Calculated properties

According to DFT (LDA), C15 V$_{2}$Ta [Fd$\bar{3}$m] (-4.5% biaxial strain in the (001) plane) has a DOS near E$_{F}$ (about ±0.2 eV) of 1.043 states/eV per atom. At the AM05 level, NaTl-type GaLi (remark: doubtful) shows a DOS near E$_{F}$ (about ±0.2 eV) of 0.130 states/eV per atom.